DFT results

TlPF₆ in R-3m, No. 166, biaxially strained by +0.8% in the (0001) plane by r2SCAN meta-GGA -> energy relative to the unstrained cell 0.263 meV/atom, mean in-plane stress, positive in tension 0.351 GPa
SrMg₆In₂ in P4/mmm, No. 123 by DFT (PBEsol) (remark: without LO-TO splitting) -> top optical phonon 242 cm⁻¹
Au₃Cu₂ in Immm, No. 71 by DFT (PBEsol) -> bulk modulus 169 GPa
HfSnPtSe₆ in R3, No. 146 by DFT-LDA -> calculated band gap 0.59 eV
BaSrGa₄S₄Se₄ in C222, No. 21, at 4 GPa by HSE06 hybrid DFT -> calculated band gap 3.18 eV
Nb₂IrZn in P4/mmm, No. 123 by N12 -> volume 15.8 Å³ per atom
Ti₂VMoN₂ in Imm2, No. 44 by HISS+SOC -> density of states within about 0.2 eV of the Fermi level 0.394 states/eV per atom
Cu₂SiO₄ in I-42d, No. 122 by HSE06 hybrid DFT -> largest spin moment on one atom 0.808 μB
Zn3MoN4 in I-42m by DFT (PBEsol) (remark: doubtful) -> mean electron mass 0.61 electron masses
Bi₄Te₄SeS in P2/m, No. 10 by rVV10 (remark: without LO-TO splitting) -> top optical phonon 168 cm⁻¹
LuH2I in R-3m by rVV10 (remark: without LO-TO splitting) -> top optical phonon 1190 cm⁻¹
Ba2Ag in I4/mmm by HSE06 hybrid DFT (remark: doubtful: it includes the strain energy of another functional's geometry) -> energy of formation -0.16 eV per atom
ScZrRhCu in F-43m, No. 216, at 3 GPa by r2SCAN+D3(BJ)-ATM -> density of states within about 0.2 eV of the Fermi level 0.674 states/eV per atom, mean Fermi velocity 4.309 10⁵ m/s
In₄Al₂As₃Sb₃ in P3m1, No. 156, with the lattice vectors of In₄Al₂P₃Sb₃ by HSE06 hybrid DFT -> calculated band gap 0.35 eV
FrAgCu2Se2 in C2/m, -1% biaxial strain in the (010) plane by r2SCAN+D3(BJ) -> volume 30.6 Å³ per atom
SnHfSiGeO₇ in P1, No. 1, under uniaxial strain of -3.6% in the [001] direction, other dimensions fixed by r2SCAN meta-GGA -> static permittivity 18.7